Computed values

[r2SCAN] β-O3Te, -4.5% equibiaxial strain in (11-20), other strain components zero: average nearest-neighbor distance = 1.885 Å, min. O–1NN distance = 1.877 Å, distance from O to its farthest first-shell neighbor = 1.905 Å
[r2SCAN+D3(BJ)] S2Sb2Te [R-3m], +1.5% equibiaxial strain in (0001), other strain components zero: average nearest-neighbor distance = 2.789 Å, min. Sb–1NN distance = 2.700 Å, distance from Sb to its farthest first-shell neighbor = 2.700 Å
[r2SCAN] Ga4InMgS8 [F-43m], -3% strain along [111], no Poisson relaxation: average nearest-neighbor distance = 2.427 Å, min. Ga–1NN distance = 2.437 Å, distance from Ga to its farthest first-shell neighbor = 2.512 Å
[r2SCAN] B3In2P2Sb3 [Imm2], at the lattice parameters of In2B3As2Sb3: average nearest-neighbor distance = 2.345 Å, ⟨d⟩ from the P site to its 2 NNs = 2.196 Å
[PBEsol] Ag2LaZn [R-3m], at the lattice parameters of MgLaAg2: average nearest-neighbor distance = 2.894 Å, ⟨d⟩ from the Zn site to its 6 NNs = 2.855 Å
[HSE06] Ra2AuInO4 [P4/mmm], +1.5% biaxial strain in the (110) plane, other dimensions held: average nearest-neighbor distance = 2.277 Å, min. In–1NN distance = 2.124 Å, distance from In to its farthest first-shell neighbor = 2.332 Å
[r2SCAN+D3(BJ)] ordered Sc2S0.5Se1.5Te [R3m], at the lattice parameters of In4SSe3Te2: average nearest-neighbor distance = 2.712 Å, avg. 1NN shell distance (Sc site) = 2.730 Å
[r2SCAN] Mo3Ta2 [I4/mmm], at the lattice parameters of W2Mo3: average nearest-neighbor distance = 2.708 Å, ⟨d⟩ from the Ta site to its 8 NNs = 2.749 Å
[r2SCAN] Mg3Pb4S7 [R-3m], +2.25% uniaxial strain along [0001], other dimensions held: average nearest-neighbor distance = 2.831 Å, min. Mg–1NN distance = 2.691 Å, distance from Mg to its farthest first-shell neighbor = 2.728 Å
[r2SCAN] FeInIrZr [F-43m], at the lattice parameters of TiFeIrIn: average nearest-neighbor distance = 2.676 Å, ⟨d⟩ from the Zr site to its 8 NNs = 2.676 Å
[r2SCAN] ordered Mg0.6Cd0.4O [I4/mmm], at the lattice parameters of Mg3Zn2O5: average nearest-neighbor distance = 2.003 Å, ⟨d⟩ from the Cd site to its 6 NNs = 2.190 Å
[r2SCAN] In2La3Zn [P4/mmm], +2.25% equibiaxial strain in (001), other strain components zero: average nearest-neighbor distance = 3.391 Å, min. Zn–1NN distance = 3.305 Å, distance from Zn to its farthest first-shell neighbor = 3.305 Å
[r2SCAN] ZrCuIn [P63/mmc], on the lattice of ZrAuIn: average nearest-neighbor distance = 2.872 Å, ⟨d⟩ from the Cu site to its 11 NNs = 3.044 Å
[r2SCAN] AlBaGa2Hg [I-4m2], at the lattice parameters of BaZnGa2Al: average nearest-neighbor distance = 2.774 Å, ⟨d⟩ from the Hg site to its 4 NNs = 2.692 Å
[r2SCAN] BaCdF4 [Cmc2_1], at the lattice parameters of BaMgF4: average nearest-neighbor distance = 2.200 Å, ⟨d⟩ from the Cd site to its 6 NNs = 2.157 Å
[r2SCAN] N2Ti3 [R-3m], at the lattice parameters of Hf3N2: average nearest-neighbor distance = 2.146 Å, avg. 1NN shell distance (Ti site) = 2.193 Å
[r2SCAN] C2N3Nb3Ta2 [P-6m2], at the lattice parameters of Ta2Mo3C2N3: average nearest-neighbor distance = 2.190 Å, ⟨d⟩ from the Nb site to its 6 NNs = 2.210 Å
[r2SCAN] Nb3Ni [Pm-3n], at the lattice parameters of Nb3Pt: average nearest-neighbor distance = 2.661 Å, ⟨d⟩ from the Ni site to its 12 NNs = 2.889 Å
[PBEsol] Bi2Li3Sc [P-3m1], at the lattice parameters of Li3TbBi2: average nearest-neighbor distance = 2.867 Å, ⟨d⟩ from the Sc site to its 14 NNs = 3.416 Å
[r2SCAN+rVV10] AlB2N3 [Cm], +2% equibiaxial strain in (001), other strain components zero: average nearest-neighbor distance = 1.543 Å, min. B–1NN distance = 1.478 Å, distance from B to its farthest first-shell neighbor = 1.505 Å
[r2SCAN] L12 TiPd3 [Pm-3m], +2% biaxial strain in the (001) plane, other dimensions held: average nearest-neighbor distance = 2.780 Å, min. Ti–1NN distance = 2.780 Å, distance from Ti to its farthest first-shell neighbor = 2.808 Å
[r2SCAN] MgZn4O5 [I4/mmm], +1.5% biaxial strain in the (100) plane, other dimensions held: average nearest-neighbor distance = 2.143 Å, min. O–1NN distance = 2.132 Å, distance from O to its farthest first-shell neighbor = 2.192 Å
[PBEsol] B4NbNi [Cmmm], at the lattice parameters of ZrNiB4: average nearest-neighbor distance = 1.900 Å, ⟨d⟩ from the Nb site to its 14 NNs = 2.567 Å
[r2SCAN] AuPt2Zn [I-4m2], -3% equibiaxial strain in (001), other strain components zero: average nearest-neighbor distance = 2.731 Å, min. Zn–1NN distance = 2.731 Å, distance from Zn to its farthest first-shell neighbor = 2.755 Å
[r2SCAN] SnSSe [I212121], on the lattice of GeSSe: average nearest-neighbor distance = 2.434 Å, ⟨d⟩ from the Sn site to its 4 NNs = 2.452 Å
[r2SCAN] CuHfSc [I4mm], at the lattice parameters of HfTiCu: average nearest-neighbor distance = 2.717 Å, ⟨d⟩ from the Sc site to its 13 NNs = 2.962 Å
[r2SCAN] PdZn2 [Fm-3m], at the lattice parameters of PdAl2: average nearest-neighbor distance = 2.556 Å, ⟨d⟩ from the Zn site to its 4 NNs = 2.556 Å
[r2SCAN] ordered Cd0.25Zn0.75O [R3m], at the lattice parameters of MgZn3O4: average nearest-neighbor distance = 1.935 Å, ⟨d⟩ from the Cd site to its 4 NNs = 2.108 Å
[HSE06+D3] bismuthinite (Bi2S3) [Pnma], +1.2% shear strain between [010] and [100]: average nearest-neighbor distance = 2.626 Å, min. S–1NN distance = 2.584 Å, distance from S to its farthest first-shell neighbor = 3.032 Å
[PBEsol] Ba2BrP [R-3m], at the lattice parameters of Ba2PCl: average nearest-neighbor distance = 3.187 Å, ⟨d⟩ from the Br site to its 6 NNs = 3.377 Å
[r2SCAN] W [Im-3m], +1% uniaxial strain along [111], other dimensions held: average nearest-neighbor distance = 2.747 Å, min. W–1NN distance = 2.747 Å, distance from W to its farthest first-shell neighbor = 2.771 Å
[HSE06] α-quartz O2Si [P3_221], under +6.75% shear between [1-100] and [0001]: average nearest-neighbor distance = 1.606 Å, min. O–1NN distance = 1.597 Å, distance from O to its farthest first-shell neighbor = 1.618 Å